Calculated properties

Sn3Pd4Mg2 [C2/m], (110) slab, thickness t = 7.8 Å | HSE06 (remark: doubtful: it includes the strain energy of another functional's geometry) | E_surf: 1.0 J/m²
Cu6Pd5Pt [Cmmm], (010) slab, thickness t = 18.9 Å | r2SCAN | E_surf: 1.7 J/m²
Al4Te4BrClI2 [P1] | GW (G0W0 from r2SCAN) | computed Eg: 3.7 eV
PdK2F3Cl [Amm2], neutral Cl vacancy defect (Vac_Cl), 28-atom simulation cell | vdW-DF | total spin moment per cell: 1 μ_B | highest spin moment of any atom: 0.769 μ_B
LaCa3Sr2Te6 [C2/m], neutral Te vacancy defect (Vac_Te) (next to 3 Ca and 3 Sr), supercell size: 36 atoms, reference: pure elements | PET-MAD-S 1.6 (machine-learned potential) | formation energy E_f: 4.8 eV
Au4Ta [I4/mmm] | HSEsol | computed Eg: 0.0 eV
K2TeBr4I2 [C2/m], (001) surface, 19.3 Å film | vdW-DF-cx | electron affinity (EA): 3.9 eV
PtTiSe4 [C2/m], 2D slab, 3-layer | rVV10 | electron affinity (EA): 5.1 eV
Al11FeLa [P-1], neutral Al vacancy defect (Vac_Al) (next to 8 Al and 1 Fe), 26-atom simulation cell | r2SCAN | electronic DOS in a window of about ±0.4 eV centered on the Fermi energy: 0.434 states/eV per atom
Cu8BaP4 [P-1], substitutional Zn impurity at the Cu site (Zn_Cu) (11-fold site), 1 in every 16 substituted | MACE-MPA-0 (machine-learned potential) | substitution energy: 0.1 eV
Cd5Se4Te [I-4], (100) slab, thickness t = 4.9 Å | HSE06 | E_surf: 0.5 J/m²
Sr4SbBr5 [C2/m], (100) surface, 9.2 Å film | BEEF-vdW | VBM depth below vacuum: 4.0 eV